First-principles data

PW91 gives Zr3VC4 (space group Pm-3m) a volume of 12.1 Å³/atom.

GFN1-xTB (tight binding) gives wurtzite InAs (space group P63mc) (+1.5% shear strain between [1-100] and [11-20]) a lowest optical phonon at the zone centre (negative if imaginary) of 13.51 cm⁻¹.